According to r2SCAN+rVV10, Zn(0001) on CaWO4(001) (scheelite structure) (remark: this method failed a lab check: a work of adhesion's change between two substrates) has an interface separation energy of 0.370 J m⁻², a work of adhesion Wad (at most 2γ_metal) of 0.367 J m⁻² and an angle of contact of 111 °.